Simulation summary

Sr4N2HBr in R-3m, #166; r²SCAN; average electron effective mass 0.86 m0